DFT results

* LaY3In4O12 (Pm, no. 6): r2SCAN average distance from La to its 8 nearest neighbors 2.615 angstrom, average distance from Y to its 8 nearest neighbors 2.516 angstrom